Computed values

Crystal & System & Method & Remark & log₁₀ of the net reaction rate per surface site (s⁻¹) at 150 °C, side reactions ignored & log₁₀ of the net reaction rate per surface site (s⁻¹) at 250 °C, side reactions ignored & log₁₀ of the net reaction rate per surface site (s⁻¹) at 350 °C, side reactions ignored \\
\hline
amorphous SiO2 with 4.1 OH per nm² & reaction [C4H10O3P]* + Mo(CO)6 → [C4H10O3P]Mo(CO)5* + CO at a full inhibitor layer of butylphosphonic acid (bound by BuPO3H2 + OH* → PC4H10O3* + H2O; 3.4 per nm²), 1.45 nm² cell, gas at 10 Pa & transition-state theory on ωB97M-V//r²SCAN+rVV10 & not checked against measurements; an unconfirmed saddle; one patch of a glass that a learned potential made; the separated products may be too high; the slab has a lower form; with estimated vibrations & -6.0 & -4.8 & -3.9 \\